Simulation summary

With PBEsol on HSE06+D3(BJ) geometries, we obtain for the mean line of the regular W atoms inside the monolayer WS2 in a stack of amorphous HfO2 on monolayer WS2 (remark: one small model of the interface) a standard deviation of the initial-state W 4f core-level shift across atoms of 0.04 eV.